Simulation summary

| crystal | space group | method | max. longitudinal piezo coefficient e [C m⁻²] | maximum d33 over all directions [pC/N] | maximum shear piezoelectric charge constant [pC/N] | unsigned hydrostatic piezo coefficient dh [pC/N] | maximum g33 over all directions [mV m/N] | maximum thickness-mode electromechanical coupling coefficient k_t² [%] |
|---|---|---|---|---|---|---|---|---|
| ThRhSb | F-43m | r2SCAN+rVV10 and r2SCAN | 0.30 | 4.0 | 6.9 | 0.0 | 17.6 | 0.2 |
| SrCaNF | No. 160 | r2SCAN | 0.48 | 16.7 | 36.7 | 0.3 | 107 | 1.2 |